Simulation summary

Task: estimate the r²SCAN with HSE06 band edges result for N_{O} in 2H-CuScO₂ (in the growth limit that most favours this defect) (remark: further charges may be stable).
Answer: defect formation energy E^f for a mid-gap Fermi level 3.19 eV

Q: What does r²SCAN with HSE06 band edges give for Al_{Mg} in hexagonal La₃MgAlS₇ (#173) (in the growth limit that most favours this defect) (remark: further charges may be stable)?
A: The defect formation energy E^f for a mid-gap Fermi level is -0.36 eV.

Task: estimate the r²SCAN with HSE06 band edges result for Zr on Al's site in Al7BN8 (Cm) (site 4b at 0.34 0.24 0.17, in the growth that favours it most).
Answer: defect formation energy E^f for a mid-gap Fermi level 1.43 eV

Q: What does r²SCAN with HSE06 band edges give for Li_{Ca} in orthorhombic Ca₂Al₂Hf₂O₉ (#60) (in the growth limit that most favours this defect) (remark: further charges may be stable)?
A: The defect formation energy E^f for a mid-gap Fermi level is 0.27 eV.